[HSE06+SOC] interface of Al₀.₃₁₂₅Ga₀.₆₈₇₅As₀.₅Sb₀.₅ with Al₀.₅In₀.₅As on InAs(001): electron barrier from Al0.3125Ga0.6875As0.5Sb0.5 into Al0.5In0.5As = -0.160 eV, hole barrier from Al0.3125Ga0.6875As0.5Sb0.5 into Al0.5In0.5As = 0.438 eV, computed band gap E_g of Al₀.₃₁₂₅Ga₀.₆₈₇₅As₀.₅Sb₀.₅ = 0.749 eV, computed band gap E_g of Al0.5In0.5As = 1.027 eV
[a dielectric-dependent hybrid+SOC] interface of AgNbO3 with SrTi0.25Hf0.75O3 on SrTi0.25Hf0.75O3(001) (remark: this method failed a lab check: barrier for electrons): electron barrier from AgNbO3 into SrTi0.25Hf0.75O3 = 1.554 eV
[HSE06+SOC] interface of In₀.₆₈₇₅Al₀.₃₁₂₅As₀.₃₁₂₅P₀.₆₈₇₅ with In₀.₅Ga₀.₅As₀.₉₃₇₅P₀.₀₆₂₅ on InP(110): electron barrier from In₀.₆₈₇₅Al₀.₃₁₂₅As₀.₃₁₂₅P₀.₆₈₇₅ into In₀.₅Ga₀.₅As₀.₉₃₇₅P₀.₀₆₂₅ = -0.471 eV, hole barrier from In₀.₆₈₇₅Al₀.₃₁₂₅As₀.₃₁₂₅P₀.₆₈₇₅ into In₀.₅Ga₀.₅As₀.₉₃₇₅P₀.₀₆₂₅ = -0.380 eV, computed band gap E_g of In₀.₆₈₇₅Al₀.₃₁₂₅As₀.₃₁₂₅P₀.₆₈₇₅ = 1.534 eV, computed band gap E_g of In₀.₅Ga₀.₅As₀.₉₃₇₅P₀.₀₆₂₅ = 0.683 eV
[HSE06+SOC] interface of GaSb₀.₆₂₅As₀.₃₇₅ with In₀.₄₃₇₅Al₀.₀₆₂₅Ga₀.₅As on In₀.₅₆₂₅Ga₀.₄₃₇₅As(001): electron barrier from GaSb0.625As0.375 into In0.4375Al0.0625Ga0.5As = -0.411 eV, hole barrier from GaSb0.625As0.375 into In0.4375Al0.0625Ga0.5As = 0.501 eV, computed band gap E_g of GaSb0.625As0.375 = 0.639 eV, computed band gap E_g of In₀.₄₃₇₅Al₀.₀₆₂₅Ga₀.₅As = 0.729 eV
[HSE06+SOC] interface of In₀.₅Ga₀.₅As₀.₆₈₇₅Sb₀.₃₁₂₅ with In₀.₄₃₇₅Al₀.₅₆₂₅As₀.₅₆₂₅Sb₀.₄₃₇₅ on InAs(001): electron barrier from In₀.₅Ga₀.₅As₀.₆₈₇₅Sb₀.₃₁₂₅ into In₀.₄₃₇₅Al₀.₅₆₂₅As₀.₅₆₂₅Sb₀.₄₃₇₅ = 0.675 eV, hole barrier from In₀.₅Ga₀.₅As₀.₆₈₇₅Sb₀.₃₁₂₅ into In₀.₄₃₇₅Al₀.₅₆₂₅As₀.₅₆₂₅Sb₀.₄₃₇₅ = 0.269 eV, computed band gap E_g of In₀.₅Ga₀.₅As₀.₆₈₇₅Sb₀.₃₁₂₅ = 0.175 eV, computed band gap E_g of In₀.₄₃₇₅Al₀.₅₆₂₅As₀.₅₆₂₅Sb₀.₄₃₇₅ = 1.119 eV
[HSE06+SOC] In0.25Ga0.75As0.5625P0.4375/In0.3125Al0.4375Ga0.25As0.625P0.375 on GaAs(001): electron barrier from In₀.₂₅Ga₀.₇₅As₀.₅₆₂₅P₀.₄₃₇₅ into In₀.₃₁₂₅Al₀.₄₃₇₅Ga₀.₂₅As₀.₆₂₅P₀.₃₇₅ = 0.271 eV, hole barrier from In₀.₂₅Ga₀.₇₅As₀.₅₆₂₅P₀.₄₃₇₅ into In₀.₃₁₂₅Al₀.₄₃₇₅Ga₀.₂₅As₀.₆₂₅P₀.₃₇₅ = 0.177 eV, computed band gap E_g of In₀.₂₅Ga₀.₇₅As₀.₅₆₂₅P₀.₄₃₇₅ = 1.470 eV, computed band gap E_g of In₀.₃₁₂₅Al₀.₄₃₇₅Ga₀.₂₅As₀.₆₂₅P₀.₃₇₅ = 1.919 eV
[a dielectric-dependent hybrid+SOC] interface of BiAlO₃ with YAlO₃ on BiAlO₃(001) (remark: this method failed a lab check: barrier for electrons): electron barrier from BiAlO₃ into YAlO₃ = 3.465 eV
[HSE06+SOC] interface of Al₀.₈₁₂₅In₀.₁₈₇₅P with AlP₀.₃₁₂₅As₀.₆₈₇₅ on AlAs₀.₂₅P₀.₇₅(001): electron barrier from Al0.8125In0.1875P into AlP0.3125As0.6875 = -0.010 eV, hole barrier from Al0.8125In0.1875P into AlP0.3125As0.6875 = -0.328 eV, computed band gap E_g of Al0.8125In0.1875P = 2.208 eV, computed band gap E_g of AlP0.3125As0.6875 = 1.870 eV
[HSE06+SOC] interface of Cd₀.₆₂₅Zn₀.₃₇₅S with Zn₀.₈₁₂₅Cd₀.₁₈₇₅S₀.₈₇₅Se₀.₁₂₅ on ZnS₀.₇₅Te₀.₂₅(001): electron barrier from Cd0.625Zn0.375S into Zn0.8125Cd0.1875S0.875Se0.125 = 0.493 eV, hole barrier from Cd0.625Zn0.375S into Zn0.8125Cd0.1875S0.875Se0.125 = -0.127 eV, computed band gap E_g of Cd0.625Zn0.375S = 2.405 eV, computed band gap E_g of Zn₀.₈₁₂₅Cd₀.₁₈₇₅S₀.₈₇₅Se₀.₁₂₅ = 2.770 eV
[HSE06+SOC] interface of Al₀.₈₇₅Ga₀.₁₂₅As₀.₇₅P₀.₂₅ with Ge on Ge(110) (remark: this method failed a lab check: barrier for electrons): electron barrier from Al₀.₈₇₅Ga₀.₁₂₅As₀.₇₅P₀.₂₅ into Ge = -0.007 eV
[HSE06+SOC] interface of Ge0.40625Si0.59375 with Ge0.25Si0.75 on Ge0.25Si0.75(001): electron barrier from Ge0.40625Si0.59375 into Ge0.25Si0.75 = -0.094 eV, hole barrier from Ge0.40625Si0.59375 into Ge0.25Si0.75 = 0.162 eV, computed band gap E_g of Ge0.40625Si0.59375 = 0.951 eV, computed band gap E_g of Ge0.25Si0.75 = 1.020 eV
[a dielectric-dependent hybrid+SOC] interface of PbHfO₃ with CaTi₀.₂₅Hf₀.₇₅O₃ on NdScO₃(001) (remark: this method failed a lab check: barrier for electrons): electron barrier from PbHfO3 into CaTi0.25Hf0.75O3 = 0.897 eV
[HSE06+SOC] Ge/Si0.75Ge0.25 on Si0.75Ge0.25(001): electron barrier from Ge into Si₀.₇₅Ge₀.₂₅ = -0.347 eV, hole barrier from Ge into Si₀.₇₅Ge₀.₂₅ = 0.784 eV, computed band gap E_g of Ge = 0.583 eV, computed band gap E_g of Si₀.₇₅Ge₀.₂₅ = 1.020 eV
[HSE06+SOC] interface of Ge with Ge₀.₄₀₆₂₅Si₀.₅₉₃₇₅ on Si(001): electron barrier from Ge into Ge0.40625Si0.59375 = -0.257 eV, hole barrier from Ge into Ge0.40625Si0.59375 = 0.633 eV, computed band gap E_g of Ge = 0.455 eV, computed band gap E_g of Ge0.40625Si0.59375 = 0.831 eV
[HSE06+SOC] interface of ZnTe₀.₆₂₅Se₀.₃₇₅ with CdS₀.₆₈₇₅Se₀.₂₅Te₀.₀₆₂₅ on InP(001): electron barrier from ZnTe0.625Se0.375 into CdS0.6875Se0.25Te0.0625 = -1.025 eV, hole barrier from ZnTe0.625Se0.375 into CdS0.6875Se0.25Te0.0625 = 0.786 eV, computed band gap E_g of ZnTe0.625Se0.375 = 1.857 eV, computed band gap E_g of CdS₀.₆₈₇₅Se₀.₂₅Te₀.₀₆₂₅ = 1.617 eV
[a dielectric-dependent hybrid+SOC] interface of SrTiO₃ with KNbO₃ on KNbO₃(001) (remark: this method failed a lab check: barrier for electrons): electron barrier from SrTiO₃ into KNbO₃ = -0.635 eV
[HSE06+SOC] interface of Al₀.₅₆₂₅In₀.₄₃₇₅As with InP₀.₃₇₅As₀.₆₂₅ on InP(001): electron barrier from Al0.5625In0.4375As into InP0.375As0.625 = -0.609 eV, hole barrier from Al0.5625In0.4375As into InP0.375As0.625 = -0.222 eV, computed band gap E_g of Al0.5625In0.4375As = 1.528 eV, computed band gap E_g of InP0.375As0.625 = 0.697 eV
[a dielectric-dependent hybrid+SOC] interface of BaTiO₃ with LaGaO₃ on LaGaO₃(001) (remark: this method failed a lab check: barrier for electrons): electron barrier from BaTiO₃ into LaGaO₃ = 2.255 eV
[HSE06+SOC] interface of InP₀.₆₈₇₅As₀.₃₁₂₅ with InP on InP(001): electron barrier from InP0.6875As0.3125 into InP = 0.148 eV, hole barrier from InP0.6875As0.3125 into InP = 0.216 eV, computed band gap E_g of InP0.6875As0.3125 = 1.020 eV, computed band gap E_g of InP = 1.384 eV
[HSE06+SOC] Al0.8125Ga0.1875N/In0.0625Ga0.9375N on GaN(0001): electron barrier from Al₀.₈₁₂₅Ga₀.₁₈₇₅N into In₀.₀₆₂₅Ga₀.₉₃₇₅N = -1.199 eV, computed band gap E_g of Al₀.₈₁₂₅Ga₀.₁₈₇₅N = 4.669 eV, computed band gap E_g of In₀.₀₆₂₅Ga₀.₉₃₇₅N = 2.962 eV
[HSE06+SOC] GaP0.6875Sb0.3125/Ge on Ge(110) (remark: this method failed a lab check: barrier for electrons): electron barrier from GaP₀.₆₈₇₅Sb₀.₃₁₂₅ into Ge = -0.343 eV
[HSE06+SOC] interface of In₀.₅Al₀.₂₅Ga₀.₂₅As with AlSb₀.₀₆₂₅As₀.₉₃₇₅ on InP(001): electron barrier from In0.5Al0.25Ga0.25As into AlSb0.0625As0.9375 = 0.389 eV, hole barrier from In0.5Al0.25Ga0.25As into AlSb0.0625As0.9375 = 0.157 eV, computed band gap E_g of In₀.₅Al₀.₂₅Ga₀.₂₅As = 1.013 eV, computed band gap E_g of AlSb0.0625As0.9375 = 1.559 eV
[HSE06+SOC] CdSe0.1875Te0.8125/Hg0.5Cd0.5Te on CdTe(001): electron barrier from CdSe₀.₁₈₇₅Te₀.₈₁₂₅ into Hg₀.₅Cd₀.₅Te = -0.418 eV, hole barrier from CdSe₀.₁₈₇₅Te₀.₈₁₂₅ into Hg₀.₅Cd₀.₅Te = -0.285 eV, computed band gap E_g of CdSe₀.₁₈₇₅Te₀.₈₁₂₅ = 1.128 eV, computed band gap E_g of Hg₀.₅Cd₀.₅Te = 0.425 eV
[HSE06+SOC] interface of Mg0.625Zn0.375S with ZnS0.6875Se0.0625Te0.25 on Mg0.625Zn0.375S(001): electron barrier from Mg0.625Zn0.375S into ZnS0.6875Se0.0625Te0.25 = -0.152 eV, hole barrier from Mg0.625Zn0.375S into ZnS0.6875Se0.0625Te0.25 = -1.513 eV, computed band gap E_g of Mg0.625Zn0.375S = 3.982 eV, computed band gap E_g of ZnS₀.₆₈₇₅Se₀.₀₆₂₅Te₀.₂₅ = 2.317 eV